Relaxed structures from a DFT study of an O vacancy near the interface of amorphous ZrO2 on amorphous Al2O3

They can include metastable forms and reference structures, such as a clean host or a free molecule. Learned potentials proposed many of the starting structures, and made any amorphous part.

A periodic cell (Al52O157Zr40, charge +1, net moment 1 μB), relaxed in HSE06:
249
Lattice="11 0 0 0 11 0 0 0 23.5601" pbc="T T T"
Al 3.333 7.106 0.044
O 0.753 4.48 0.137
Zr 0.076 6.526 0.132
Zr 4.651 2.222 0.4
Zr 1.17 9.444 0.355
O 2.353 0.14 0.548
O 9.654 3.072 0.506
O 3.767 5.383 0.536
O 7.197 7.262 0.471
Zr 8.161 1.812 0.778
Zr 4.569 9.959 0.994
O 10.159 8.212 1.091
Zr 8.141 8.869 1.102
O 1.704 7.55 1.214
O 4.456 7.718 1.378
O 8.638 10.959 1.443
O 7.494 4.968 1.521
O 0.897 1.894 1.657
O 6.38 9.775 1.738
Zr 5.403 5.721 1.851
O 4.438 1.053 1.978
O 5.061 3.644 1.972
O 10.339 5.795 2.094
Zr 0.072 3.758 2.164
O 0.831 9.787 2.352
O 7.081 1.686 2.599
O 3.402 9.844 2.619
Zr 2.119 0.528 2.716
Zr 10.872 7.898 3.043
O 1.621 4.177 3.216
Zr 3.178 7.877 3.175
O 8.578 8.989 3.17
Zr 8.364 5.32 3.296
O 6.79 6.693 3.329
Zr 7.545 10.835 3.331
O 4.085 6.066 3.377
O 9.538 3.536 3.535
Zr 5.22 2.393 3.57
O 1.537 6.922 3.721
O 3.315 1.56 4.071
O 7.059 4.011 4.237
O 9.481 6.897 4.319
O 1.043 0.683 4.483
O 6.329 9.709 4.526
O 9.033 0.563 4.567
Zr 2.665 5.051 4.646
O 4.45 3.897 4.661
Zr 7.54 7.958 4.858
O 0.196 8.852 4.868
O 3.692 8.443 5.018
O 6.495 1.58 5.14
Zr 8.434 2.542 5.099
Zr 10.631 10.622 5.545
O 7.432 6.122 5.847
Zr 2.446 1.418 5.911
O 1.977 3.418 5.867
Zr 5.832 4.777 5.947
O 8.987 9.012 5.973
O 1.398 5.99 6.093
Zr 4.875 9.534 6.125
O 4.264 0.501 6.245
Zr 10.575 7.253 6.233
O 10.118 2.375 6.304
O 9.979 5.267 6.34
O 4.005 5.883 6.381
O 7.515 3.487 6.719
O 6.572 8.509 6.676
O 1.374 10.925 6.844
O 4.838 3.281 7.149
Zr 0.53 4.176 7.112
Zr 5.98 1.584 7.261
O 7.984 0.902 7.469
O 1.006 8.15 7.469
Zr 2.756 6.896 7.576
Zr 7.933 9.815 7.596
O 10.056 10.534 7.618
Zr 8.343 5.279 7.694
O 3.731 8.81 7.85
O 9.336 7.219 7.915
O 5.876 10.564 7.93
O 6.285 5.334 8.002
O 0.998 2.434 8.15
Zr 9.891 1.682 8.256
O 9.816 3.902 8.503
O 1.377 5.524 8.495
Zr 0.876 9.86 8.58
O 3.538 1.008 8.81
Zr 4.961 4.209 8.98
O 6.027 2.403 9.21
O 3.911 6.074 9.339
Zr 4.305 10.188 9.33
O 8.179 9.293 9.501
O 0.143 0.611 9.653
O 3.067 3.703 9.691
O 8.407 5.623 9.736
Zr 2.086 1.904 9.854
Zr 9.362 7.457 10.017
O 9.081 2.096 10.067
O 10.98 8.735 10.074
O 2.322 10.118 10.096
Zr 1.991 5.399 10.412
O 2.278 7.469 10.444
O 5.375 8.689 10.424
Zr 9.534 4.072 10.65
O 5.697 0.069 10.656
O 0.748 3.771 10.725
O 5.516 4.112 11.038
O 10.572 6.096 11.14
Zr 4.374 7.112 11.107
Zr 5.532 1.984 11.155
Zr 7.122 9.705 11.247
Zr 10.131 0.852 11.514
O 3.617 1.731 11.47
O 8.336 7.972 11.652
Zr 1.415 8.926 11.676
O 1.205 1.469 11.829
O 8.126 0.37 11.944
O 8.18 4.426 12.163
O 3.134 5.818 12.217
O 6.127 6.575 12.21
O 10.083 2.734 12.273
Al 6.477 4.851 12.274
Al 0.786 3.212 12.438
O 10.852 10.085 12.366
Al 2.675 1.272 12.937
Al 10.695 6.274 12.935
O 6.4 2.143 12.962
O 1.062 7.428 13.103
Al 7.458 7.394 13.148
O 6.817 9.152 13.187
O 0.529 4.771 13.31
O 2.087 10.45 13.357
Al 8.05 1.379 13.54
O 2.145 2.932 13.582
O 9.011 6.341 13.686
O 4.18 0.668 13.831
Al 2.711 6.574 13.815
O 9.767 0.77 13.852
O 6.564 4.659 14.042
Al 8.341 4.573 14.149
O 3.532 8.206 14.097
Al 0.263 10.686 14.09
Al 5.557 1.551 14.441
Al 3.526 10.028 14.444
O 8.596 2.845 14.482
O 6.971 0.492 14.726
O 4.345 5.904 14.666
Al 1.465 4.071 14.893
O 6.731 7.35 14.917
Al 6.798 9.725 14.869
O 0.811 1.184 15.083
Al 10.167 2.125 15.115
Al 4.87 7.564 15.19
Al 5.363 4.656 15.313
O 1.924 5.804 15.269
O 10.773 9.637 15.413
O 5.123 9.517 15.452
O 5.169 2.87 15.554
O 10.788 3.796 15.56
O 8.187 9.184 15.817
O 8.386 5.218 15.974
O 2.982 10.763 15.958
Al 8.173 7.306 16.082
Al 2.139 1.314 16.245
O 2.345 3.163 16.194
O 9.95 7.075 16.375
O 9.576 1.197 16.498
Al 10.193 5.175 16.63
Al 9.287 10.401 16.555
Al 0.027 8.444 16.693
O 4.325 7.392 16.863
Al 2.195 6.22 17.006
O 5.824 4.896 17.067
Al 4.327 10.295 17.158
O 5.22 0.767 17.32
Al 5.457 2.433 17.31
O 1.602 7.902 17.334
O 7.202 2.842 17.538
Al 7.609 4.648 17.515
O 0.662 5.493 17.56
O 7.352 7.164 17.685
Al 8.452 1.636 17.751
O 10.319 9.68 17.823
O 7.988 10.951 17.821
O 2.439 1.518 17.949
Al 2.502 3.36 17.977
Al 5.615 7.639 18.007
O 9.528 4.348 18.109
O 3.157 5.171 18.07
O 5.552 9.37 18.205
O 2.976 10.048 18.392
O 4.364 3.162 18.587
Al 4.867 4.987 18.629
Al 2.132 8.633 18.867
Al 6.922 10.179 18.942
O 1.136 3.529 19.145
Al 0.112 5.033 19.239
O 9.094 2.031 19.311
O 7.586 5.104 19.259
Al 2.666 0.476 19.447
O 5.304 6.583 19.362
Al 10.682 10.355 19.421
Al 8.009 6.926 19.465
O 9.741 6.799 19.667
O 7.673 8.795 19.743
O 0.843 0.603 19.758
Al 8.784 3.81 19.767
O 0.671 8.958 19.823
O 1.121 6.21 20.174
O 3.04 7.899 20.161
O 6.691 0.397 20.277
Al 0.985 2.282 20.385
O 5.327 4.418 20.437
O 2.736 1.971 20.467
Al 3.96 3.191 20.563
Al 0.011 7.526 20.596
O 9.435 10.761 20.568
Al 8.249 1.257 20.712
O 10.23 4.196 20.735
O 3.751 10.605 20.749
O 7.808 3.014 21.045
Al 2.695 6.286 20.988
Al 5.715 6.058 21.159
O 7.281 6.915 21.207
O 2.978 4.504 21.329
Al 5.268 0.264 21.428
Al 3.973 8.853 21.367
Al 7.26 8.653 21.461
O 5.047 2.209 21.589
O 5.668 9.336 21.71
Al 6.356 3.449 21.828
O 4.327 6.931 21.92
O 0.452 2.387 22.094
O 0.074 8.039 22.299
Al 9.537 10.615 22.316
O 8.478 1 22.484
Al 10.361 3.83 22.544
O 6.362 5.053 22.591
O 1.971 6.324 22.647
O 8.419 9.288 22.635
O 9.447 5.48 22.927
O 3.15 8.908 23.037
Al 2.508 4.522 23.097
O 0.076 10.922 23.067
O 5.126 0.344 23.204
O 2.778 2.756 23.434
Al 7.766 5.714 23.441
Al 1.284 1.511 23.475
O 6.584 2.68 23.485

A periodic cell (Al52O157Zr40, charge -2), relaxed in HSE06:
249
Lattice="11 0 0 0 11 0 0 0 23.5601" pbc="T T T"
Al 7.733 5.687 0.01
O 0.71 4.505 0.143
Al 3.278 7.134 0.078
Zr 0.024 6.547 0.179
Zr 4.626 2.242 0.442
Zr 1.085 9.46 0.403
O 9.603 3.087 0.517
O 3.731 5.404 0.531
O 7.144 7.259 0.498
O 2.273 0.143 0.58
Zr 8.111 1.791 0.799
Zr 4.456 9.984 1.041
O 10.096 8.266 1.065
Zr 8.05 8.918 1.07
O 1.682 7.549 1.228
O 4.373 7.748 1.419
O 8.583 10.944 1.37
O 7.403 4.97 1.629
O 0.846 1.948 1.677
O 6.294 9.808 1.718
Zr 5.306 5.757 1.919
O 4.316 1.051 1.987
O 4.967 3.652 2.01
O 10.252 5.844 2.095
Zr 10.976 3.819 2.187
O 0.736 9.779 2.382
O 6.896 1.608 2.47
O 3.29 9.844 2.667
Zr 2.042 0.573 2.777
O 1.573 4.311 3.108
Zr 10.602 8.014 3.095
O 8.46 8.932 3.11
Zr 2.942 7.891 3.212
O 3.888 6.092 3.363
O 6.601 6.658 3.384
Zr 7.34 10.807 3.412
Zr 8.201 5.279 3.485
Zr 5.156 2.367 3.606
O 9.447 3.554 3.575
O 1.234 7.036 3.863
O 3.25 1.584 4.099
O 9.022 0.63 4.205
O 6.899 3.862 4.25
O 9.347 6.899 4.378
O 6.067 9.558 4.448
O 0.948 0.671 4.473
Zr 2.639 4.961 4.649
O 4.38 3.882 4.734
O 6.499 1.339 4.941
Zr 7.43 7.939 4.87
Zr 8.338 2.415 5.048
O 10.888 8.897 4.969
O 3.435 8.38 5.064
O 1.761 3.364 5.624
Zr 10.354 10.769 5.577
O 7.492 5.927 5.704
O 8.504 9.514 5.715
Zr 2.289 1.372 5.973
Zr 5.785 4.733 6.066
Zr 10.873 7.092 6.102
Zr 4.727 9.401 6.141
O 4.117 0.38 6.231
O 1.593 5.909 6.186
O 9.958 1.796 6.312
O 10.207 5.081 6.255
O 4.139 5.89 6.498
O 6.434 8.266 6.608
O 7.751 3.416 6.691
O 1.22 10.848 6.789
O 4.898 3.203 7.234
Zr 0.737 4.075 7.244
Zr 8.526 5.15 7.54
O 1.061 8.073 7.466
O 7.651 0.767 7.557
Zr 5.594 1.297 7.561
O 9.467 7.132 7.644
Zr 7.726 9.675 7.59
O 9.851 10.371 7.654
Zr 2.83 6.894 7.759
O 1.673 2.322 7.872
O 3.663 8.747 7.893
O 5.737 10.242 7.924
O 6.439 5.193 8.021
Zr 9.421 1.511 8.341
O 10.031 3.668 8.413
Zr 0.702 9.875 8.486
O 1.557 5.385 8.555
O 3.914 0.934 8.802
Zr 5.12 4.118 9.125
O 6.12 2.286 9.29
O 8.052 8.793 9.341
O 0.065 0.828 9.479
O 4.142 5.983 9.483
O 8.617 5.509 9.575
Zr 4.263 9.873 9.615
Zr 2.315 1.751 9.756
O 3.227 3.619 9.855
Zr 9.473 7.363 9.877
O 2.161 10.342 9.885
O 10.998 8.724 10.039
O 8.838 2.262 10.125
O 2.255 7.398 10.14
Zr 2.134 5.353 10.507
O 0.822 3.76 10.647
Zr 9.657 4.022 10.647
O 5.924 10.771 10.573
O 5.736 3.963 11.093
O 10.687 6.067 11.095
Zr 4.615 7.212 11.055
Zr 7.601 9.75 11.149
Zr 5.901 1.705 11.213
Zr 10.084 0.768 11.401
O 3.922 1.478 11.418
Zr 1.566 8.935 11.525
O 3.685 9.004 11.498
O 8.607 7.911 11.617
O 1.406 1.462 11.683
O 7.978 0.638 12.029
O 6.308 6.592 12.119
O 10.204 2.693 12.237
O 8.333 4.493 12.213
O 3.204 6.019 12.19
Al 0.906 3.13 12.335
Al 6.609 4.82 12.295
O 10.953 10.124 12.308
Al 2.828 1.237 12.833
Al 10.802 6.286 12.858
O 1.137 7.481 13.024
O 6.416 2.284 13.103
Al 7.647 7.442 13.088
O 0.691 4.769 13.211
O 7.162 9.201 13.172
O 2.131 10.514 13.384
O 2.258 2.901 13.516
Al 8.085 1.458 13.616
O 9.16 6.377 13.72
Al 2.747 6.663 13.805
O 4.26 0.675 13.868
O 9.766 0.751 13.902
Al 0.321 10.727 14.033
Al 8.455 4.635 14.148
O 6.671 4.744 14.073
O 3.531 8.24 14.21
Al 3.569 10.055 14.429
Al 5.595 1.587 14.492
O 8.683 2.909 14.512
O 4.414 5.937 14.652
O 7.015 0.539 14.803
Al 1.537 4.094 14.803
Al 6.901 9.749 14.827
O 6.803 7.404 14.893
O 0.848 1.235 15.071
Al 10.237 2.155 15.094
O 1.97 5.842 15.24
Al 4.931 7.604 15.189
Al 5.433 4.695 15.306
O 5.213 9.542 15.424
O 10.841 9.692 15.401
O 10.853 3.868 15.506
O 5.206 2.914 15.603
O 8.248 9.229 15.862
O 8.448 5.267 15.992
O 3.049 10.805 15.962
Al 8.221 7.362 16.08
Al 2.189 1.356 16.204
O 2.385 3.206 16.158
O 9.996 7.126 16.399
O 9.655 1.272 16.524
Al 9.354 10.473 16.529
Al 10.248 5.218 16.613
Al 0.069 8.502 16.678
O 4.361 7.415 16.858
Al 2.238 6.261 16.976
O 5.865 4.945 17.074
Al 4.364 10.332 17.153
Al 5.498 2.47 17.341
O 1.633 7.938 17.335
O 5.262 0.799 17.399
Al 7.646 4.706 17.514
O 7.245 2.894 17.554
O 0.711 5.526 17.551
O 7.378 7.192 17.68
O 8.037 0.02 17.821
Al 8.51 1.698 17.753
O 10.369 9.743 17.813
O 2.456 1.561 17.922
Al 2.515 3.402 17.949
O 3.183 5.201 18.047
Al 5.642 7.668 18.002
O 9.582 4.398 18.12
O 5.572 9.399 18.19
O 2.993 10.083 18.389
O 4.386 3.202 18.59
Al 4.885 5.026 18.625
Al 2.141 8.672 18.873
Al 6.93 10.25 18.904
O 1.153 3.562 19.139
Al 0.134 5.065 19.225
O 9.125 2.084 19.328
O 7.614 5.145 19.256
Al 2.671 0.52 19.429
O 5.306 6.62 19.355
Al 10.688 10.395 19.427
Al 8.019 6.975 19.458
O 0.851 0.647 19.746
O 9.747 6.854 19.676
O 7.687 8.861 19.702
Al 8.801 3.859 19.779
O 0.677 8.995 19.835
O 1.129 6.247 20.165
O 3.036 7.934 20.172
O 6.684 0.435 20.268
Al 0.987 2.322 20.393
O 5.321 4.465 20.445
O 2.739 2.013 20.452
Al 3.962 3.232 20.564
Al 0.019 7.558 20.613
O 9.442 10.809 20.573
Al 8.242 1.299 20.704
O 10.244 4.241 20.75
O 3.727 10.646 20.752
O 7.799 3.056 21.032
Al 2.691 6.317 21.013
Al 5.715 6.099 21.177
O 7.252 6.98 21.156
O 2.964 4.529 21.339
Al 5.248 0.3 21.436
Al 7.238 8.708 21.406
Al 3.947 8.893 21.388
O 5.049 2.236 21.571
O 5.649 9.378 21.674
Al 6.353 3.478 21.842
O 4.31 6.957 21.931
O 0.435 2.41 22.101
O 0.052 8.054 22.315
Al 9.49 10.649 22.33
O 8.43 1.034 22.469
Al 10.328 3.853 22.568
O 6.388 5.087 22.584
O 8.382 9.308 22.593
O 1.935 6.343 22.652
O 9.395 5.489 22.963
O 3.11 8.934 23.044
Al 2.472 4.542 23.111
O 0.027 10.948 23.079
O 5.051 0.357 23.212
O 2.755 2.771 23.438
Al 1.245 1.538 23.511
O 6.55 2.709 23.484

A periodic cell (Al104O315Zr80, charge +2), relaxed in HSE06:
499
Lattice="11 11 0 -11 11 0 0 0 23.5601" pbc="T T T"
O 0.694 4.482 0.097
Zr -0.012 6.525 0.095
Al 3.237 7.133 0.109
O 0.71 15.506 0.145
Zr -0.013 17.518 0.246
Zr 1.069 9.455 0.336
Zr 1.16 20.483 0.296
Zr -6.393 13.207 0.415
Zr 4.629 13.246 0.442
O -1.39 3.036 0.524
O -3.923 7.22 0.508
O 6.902 7.196 0.464
O -8.669 11.162 0.488
O -1.382 14.052 0.533
O 3.855 16.349 0.52
O 3.708 5.425 0.572
O 2.304 11.114 0.569
Zr 8.101 12.749 0.79
Zr -2.892 12.8 0.796
Zr -6.543 9.984 1.035
Zr 4.392 10.002 1.041
O -0.97 8.19 1.095
Zr -2.95 8.839 1.091
Zr 7.869 8.847 1.101
O -1.247 19.018 1.115
O 1.489 7.565 1.172
O -2.477 10.925 1.422
O 8.481 10.882 1.365
O -6.675 7.706 1.458
O 4.326 7.771 1.458
O -3.563 15.969 1.541
O 1.297 18.677 1.454
O 0.883 1.931 1.622
O -3.553 4.966 1.592
O 0.861 12.892 1.677
Zr 5.411 5.759 1.802
O -4.743 9.741 1.756
O 6.185 9.802 1.823
Zr -5.615 5.699 1.955
O -6.63 12.008 1.989
O 4.255 12.062 1.999
O -6.002 14.625 1.966
Zr 0.016 3.781 2.12
O -0.693 5.777 2.072
O 5 14.633 2.066
O -0.816 16.636 2.104
Zr -0.012 14.737 2.205
O 0.562 20.998 2.228
O 0.71 9.837 2.302
O 6.884 12.593 2.502
O -7.843 9.798 2.603
O -3.97 12.674 2.648
Zr -8.969 11.598 2.736
O 3.297 9.84 2.777
Zr 2.062 11.552 2.765
Zr -0.355 19.266 2.943
O 1.654 4.259 3.034
Zr -0.025 7.924 2.976
O 8.464 9.048 3.141
O 1.625 15.278 3.107
O -2.588 8.963 3.164
Zr -3.588 10.775 3.312
Zr -2.655 16.36 3.329
O -4.17 17.79 3.252
Zr 3.004 18.871 3.257
Zr -2.633 5.339 3.366
O -4.316 6.647 3.405
Zr 7.374 10.814 3.449
O 3.937 17.067 3.402
O 4.238 6.085 3.466
Zr 3.406 7.933 3.455
O -1.471 3.594 3.563
Zr 5.181 13.299 3.61
Zr -5.83 13.396 3.59
O -1.505 14.517 3.619
O 1.714 7.011 3.654
O 1.217 18.164 3.944
O -7.703 12.539 4.102
O 9.057 11.754 4.157
O 3.3 12.526 4.166
O -4.033 14.983 4.19
O 7.021 14.951 4.236
O -1.475 6.92 4.261
O -1.528 18.009 4.319
O -10.035 11.787 4.444
Zr 2.652 5.023 4.524
O 5.994 9.533 4.478
O -2.104 11.5 4.531
O 0.974 11.703 4.487
O -4.766 9.707 4.589
Zr 2.758 15.823 4.604
O -6.615 14.864 4.689
Zr 7.522 7.984 4.847
O 0.164 8.883 4.81
O 4.495 14.82 4.774
Zr -3.489 7.945 4.865
O -0.058 20.081 4.874
O 6.543 12.388 5.027
Zr 8.374 13.511 5.004
O -7.41 8.429 5.066
Zr -2.654 13.488 5.079
O -4.626 12.658 5.281
O 3.529 8.262 5.468
Zr -0.476 10.684 5.521
Zr 10.377 10.881 5.51
O 1.812 3.472 5.651
O 8.484 9.694 5.677
O 1.808 14.341 5.693
O -3.477 17.058 5.668
O -3.389 6.032 5.763
Zr 0.168 18.176 5.761
Zr -8.672 12.452 5.937
Zr -5.136 15.719 5.907
O 1.477 6.048 6.007
O -2.047 8.993 5.964
Zr 2.36 12.386 6.011
Zr 5.94 15.739 6.014
O 1.751 16.873 6.076
Zr -0.397 7.293 6.182
Zr -6.169 9.495 6.201
O -0.981 1.951 6.271
Zr 4.897 9.519 6.28
O -0.929 13.048 6.285
O -0.834 5.242 6.354
O 4.099 5.805 6.411
O -6.866 11.444 6.372
O 4.201 11.479 6.446
O -0.723 16.459 6.476
O 4.276 16.904 6.494
O -3.271 3.466 6.709
O 6.533 8.349 6.664
O -4.444 8.398 6.67
O -3.211 14.615 6.676
O 1.334 10.835 6.8
O -9.697 10.918 6.762
Zr 0.751 4.231 7.182
O -6.085 14.31 7.183
Zr 0.753 15.157 7.236
Zr 2.852 7.051 7.294
O 4.997 14.268 7.26
O 1.133 19.063 7.341
O 0.981 8.191 7.433
Zr -5.231 12.457 7.426
Zr -2.528 16.434 7.527
Zr -2.479 5.204 7.64
Zr -3.098 9.706 7.628
O 9.977 10.45 7.579
O -1.029 10.538 7.577
O -3.174 11.834 7.573
Zr 5.832 12.434 7.616
Zr 2.969 17.879 7.646
Zr 7.926 9.577 7.652
O 7.832 11.789 7.703
O 1.585 2.395 7.915
O -1.594 7.208 7.897
O -7.199 8.749 7.944
O -4.604 16.413 7.917
O -2.016 18.597 7.873
O -4.506 5.331 7.998
O 3.729 8.78 8.014
O 5.879 10.326 8.045
O -5.125 10.399 7.965
O 1.616 13.323 7.969
Zr -1.403 12.659 8.226
Zr -1.391 1.59 8.253
O -0.961 3.756 8.441
O -0.921 14.775 8.437
Zr 0.792 20.835 8.392
O 1.569 5.624 8.492
Zr 0.783 9.947 8.529
O 1.642 16.464 8.505
O -6.901 12.077 9.014
Zr -5.868 15.316 8.953
O 4.218 12.094 9.112
Zr 5.181 15.272 9.069
O -4.785 13.546 9.195
O 6.318 13.487 9.312
O 0.07 0.736 9.518
O 3.973 6.18 9.474
O -2.53 9.294 9.511
Zr -6.631 10.08 9.542
O 4.16 17.11 9.45
Zr 4.33 10.039 9.576
O -0.034 11.709 9.559
O -2.389 16.63 9.555
O 3.265 3.646 9.684
O -2.41 5.56 9.684
O 8.449 9.499 9.655
O -8.754 10.465 9.722
O 2.266 10.631 9.74
O 3.297 14.687 9.721
Zr -8.799 12.712 9.765
Zr 2.29 12.85 9.848
Zr -1.463 7.384 10
Zr -1.573 18.543 9.956
O 0.103 19.715 10.007
O -1.988 2.144 10.121
O -2.01 13.227 10.108
O 5.801 8.527 10.228
O -5.189 8.559 10.2
O 0.345 8.552 10.152
Zr 2.194 5.176 10.333
O 2.325 18.416 10.316
Zr 2.228 16.35 10.462
O 0.917 3.641 10.629
Zr -1.372 15.137 10.597
Zr -1.413 4.014 10.66
O -5.147 11.01 10.747
O 0.927 14.752 10.661
O 5.66 10.889 10.988
Zr -5.501 12.951 11.001
O -5.467 15.177 11.033
O -0.308 6.003 11.117
Zr 4.658 7.174 11.094
Zr -6.508 7.33 11.118
O 3.378 8.774 11.122
Zr 5.548 12.897 11.103
O 5.568 15.068 11.105
O -0.392 17.097 11.106
Zr -3.684 9.656 11.209
Zr 7.286 9.695 11.282
O -7.333 9.169 11.43
Zr -0.811 0.838 11.471
Zr -0.843 11.973 11.465
O -7.39 12.682 11.461
O 3.639 12.771 11.549
O -2.496 7.881 11.631
O -2.586 18.896 11.634
Zr 1.558 19.942 11.576
O 1.248 1.395 11.783
Zr 1.431 9.008 11.847
O 1.256 12.468 11.797
O -2.765 11.376 11.929
O 3.036 6.118 12.019
O 8.194 11.409 11.951
O -2.742 15.483 12.116
O -2.768 4.427 12.158
O 6.222 6.543 12.246
O -4.805 6.582 12.198
O -0.815 13.836 12.244
O 3.276 16.931 12.201
O -0.806 2.746 12.261
Al -4.482 4.84 12.297
O -0.113 10.167 12.341
Al -4.447 15.784 12.28
O -0.079 21.081 12.29
Al 0.9 3.156 12.382
Al 0.891 14.243 12.393
O -4.602 13.16 12.842
Al -0.248 6.215 12.897
Al -8.302 12.203 12.93
O 6.412 13.114 12.933
Al -0.221 17.305 12.871
Al 2.692 12.289 12.974
O 1.144 18.48 13.009
Al -3.441 7.361 13.13
O 1.029 7.477 13.098
O 0.707 4.766 13.233
O -4.024 9.12 13.154
O 6.969 9.107 13.227
O 0.69 15.833 13.249
Al -3.425 18.365 13.167
O -8.918 10.448 13.408
O 2.078 10.475 13.414
Al -2.938 12.402 13.482
Al 8.073 12.363 13.525
O 2.209 2.878 13.565
O 2.171 13.93 13.608
O -1.902 6.284 13.684
O -1.888 17.336 13.702
Al 2.724 6.589 13.783
O -6.794 11.64 13.812
O -1.206 11.838 13.835
O 9.802 11.753 13.834
Al 2.761 17.581 13.817
O 4.181 11.666 13.864
O -4.375 15.646 14.042
O -4.396 4.638 14.054
O -7.433 8.188 14.11
O 3.527 8.216 14.066
Al 0.245 10.756 14.109
Al 0.287 21.662 14.065
Al -2.617 4.552 14.158
Al -2.591 15.602 14.158
Al -5.429 12.575 14.336
Al -7.438 10.01 14.431
Al 5.581 12.553 14.407
O -2.393 13.867 14.436
O -2.375 2.823 14.457
O 4.364 5.889 14.531
Al 3.556 10.039 14.474
O -4.02 11.513 14.651
O 6.987 11.487 14.725
O 4.375 16.881 14.668
Al -4.169 9.742 14.816
Al 1.502 4.06 14.86
O -4.221 7.326 14.892
O 6.754 7.303 14.925
Al 6.826 9.725 14.876
Al 1.486 15.107 14.888
O 0.821 1.178 15.088
Al -0.806 2.107 15.094
Al 4.891 7.554 15.144
O 0.812 12.217 15.113
Al -0.834 13.167 15.104
O 1.956 5.815 15.242
Al -6.088 7.552 15.18
Al 5.388 15.632 15.314
Al -5.622 15.654 15.27
O 1.941 16.843 15.277
O -5.827 9.503 15.415
O 5.139 9.496 15.419
O -0.237 9.668 15.4
O -0.23 20.633 15.409
O -0.201 3.822 15.49
O -5.818 13.86 15.503
O -0.218 14.863 15.509
O 5.186 13.841 15.561
O -2.816 9.211 15.821
O 8.183 9.176 15.859
O -2.599 5.202 15.975
O -7.98 10.758 15.956
O 2.998 10.782 15.983
O -2.599 16.229 15.985
Al -2.827 7.337 16.09
Al -2.83 18.311 16.113
O 2.356 3.161 16.176
Al -8.847 12.304 16.232
O 2.333 14.19 16.209
Al 2.141 12.339 16.264
O -1.057 7.098 16.369
O -1.054 18.091 16.414
O -1.439 12.237 16.484
O 9.575 12.201 16.489
Al -0.808 5.175 16.609
Al -1.727 10.436 16.556
Al 9.294 10.405 16.564
Al 0.014 8.472 16.685
Al -0.799 16.207 16.651
Al 0.03 19.459 16.705
O 4.31 7.338 16.801
O -6.674 7.387 16.844
Al 2.197 6.239 16.989
O -5.204 15.898 17.035
Al 2.212 17.248 17.017
O 5.828 15.885 17.066
Al -6.683 10.307 17.177
Al 4.296 10.319 17.204
O 1.591 7.923 17.328
Al -5.554 13.436 17.277
Al 5.459 13.423 17.327
O -5.773 11.767 17.368
O 5.241 11.751 17.413
O 1.597 18.92 17.364
Al -3.387 4.64 17.511
O 0.655 5.506 17.533
O 7.206 13.836 17.546
O -3.81 13.867 17.512
Al -3.417 15.674 17.507
O 0.671 16.521 17.587
O -3.66 7.168 17.673
Al -2.563 12.665 17.742
O -3.678 18.137 17.69
O -0.685 9.719 17.815
O -3.025 10.981 17.809
O 7.985 10.951 17.832
Al 8.46 12.633 17.752
O -0.671 20.695 17.836
O -8.586 12.518 17.939
Al 2.485 3.362 17.965
Al -5.396 7.641 17.996
Al 5.576 7.609 17.981
O 2.424 12.534 17.966
Al 2.498 14.38 17.994
O -1.471 4.34 18.1
O 3.132 5.171 18.057
O -1.46 15.378 18.132
O 3.15 16.189 18.089
O 5.506 9.339 18.177
O -5.472 9.369 18.204
O -8.047 10.052 18.414
O 2.942 10.07 18.419
Al 4.837 4.972 18.614
O -6.654 14.16 18.557
O 4.35 14.165 18.575
Al 4.858 15.982 18.625
Al 2.093 8.651 18.876
Al -4.107 10.211 18.918
Al 6.859 10.197 18.915
Al 2.091 19.65 18.907
O 1.108 3.54 19.123
Al 0.087 5.047 19.218
O 1.132 14.554 19.166
O -1.902 2.011 19.32
O -3.423 5.1 19.254
O -5.7 6.584 19.345
O 5.252 6.571 19.345
O -1.936 13.048 19.31
Al 0.099 16.043 19.264
O -3.441 16.102 19.254
Al -3.001 6.934 19.439
Al -0.352 10.383 19.428
Al -8.375 11.494 19.448
Al 2.628 11.5 19.477
Al -3.039 17.929 19.479
Al -0.357 21.354 19.453
O -1.268 6.788 19.618
O -3.323 8.826 19.698
O 7.593 8.797 19.723
O -1.311 17.835 19.727
Al -2.232 3.796 19.765
O 0.629 8.975 19.821
O -10.197 11.611 19.757
O 0.806 11.633 19.774
Al -2.24 14.822 19.774
O 0.633 19.958 19.879
O 1.094 6.219 20.168
O 2.996 7.918 20.169
O 2.994 18.896 20.2
O -4.342 11.414 20.269
O 6.638 11.391 20.279
O 1.055 17.208 20.286
Al 0.93 2.3 20.37
Al 0.946 13.313 20.412
O -5.711 15.41 20.428
O 5.283 15.42 20.429
O -8.311 12.994 20.457
O 2.7 13.001 20.488
Al -0.028 7.531 20.572
O 9.385 10.725 20.601
O -1.605 10.779 20.575
Al -7.082 14.203 20.576
Al 3.918 14.219 20.606
O -0.79 4.188 20.732
Al 8.214 12.232 20.706
Al -2.786 12.272 20.712
Al -0.047 18.542 20.677
O -7.303 10.627 20.77
O 3.687 10.625 20.787
O -0.793 15.183 20.751
Al 2.66 6.304 21.005
O -3.225 14.024 21.047
O 7.773 13.992 21.021
Al -5.26 6.049 21.118
Al 2.641 17.302 21.061
Al 5.649 6.051 21.169
O -3.729 6.947 21.161
O -3.792 17.913 21.203
O 2.948 4.524 21.343
Al -3.765 8.678 21.404
Al 7.172 8.655 21.432
Al -7.051 8.885 21.352
Al 3.912 8.859 21.393
Al -5.763 11.27 21.432
O 2.936 15.534 21.392
Al 5.22 11.267 21.459
O -5.357 9.352 21.643
O -5.997 13.204 21.598
O 5.007 13.221 21.617
O 5.6 9.355 21.714
Al -4.682 14.434 21.831
Al 6.34 14.434 21.834
O -6.636 6.933 21.897
O 4.273 6.944 21.931
O 0.408 2.376 22.086
O 0.429 13.402 22.126
O -0.027 8.044 22.27
Al -1.532 10.618 22.325
Al 9.437 10.571 22.364
O 0.053 19.06 22.394
Al -0.7 3.808 22.546
O -4.622 5.049 22.541
O -2.579 12.011 22.489
O 8.405 11.985 22.48
O 8.299 9.246 22.646
O -2.654 9.287 22.63
Al -0.679 14.842 22.571
O -4.699 16.028 22.591
O 1.92 6.344 22.656
O 2.014 17.397 22.797
O -1.641 5.439 22.932
O -1.625 16.482 22.941
Al 2.468 4.55 23.109
O -7.837 8.879 23.061
O 3.073 8.908 23.061
O 0.007 10.945 23.064
O 0.01 21.894 23.051
O -5.914 11.315 23.213
O 5.069 11.353 23.248
Al 2.483 15.54 23.164
O 2.755 2.783 23.424
Al 1.273 1.545 23.453
Al -3.293 5.674 23.504
Al 1.257 12.521 23.502
O -4.46 13.662 23.496
O 6.553 13.705 23.502
O 2.752 13.767 23.475
Al -3.309 16.714 23.454
Al 3.541 18.066 23.525
